DFT results

formula & space group & system & theory & strain-induced change in total energy [meV per atom] & mean in-plane normal stress in the tension-positive convention [GPa] \\
\hline
AuAgS4 & P2/c & (001) in-plane biaxial strain of +2% & DFT (PBEsol) & 3.512 & 1.452 \\
InSc2Al4N7 & R3m & (0001) in-plane biaxial strain of +2% & PET-MAD-S 1.6 (machine-learned potential) & 10.94 & 6.966 \\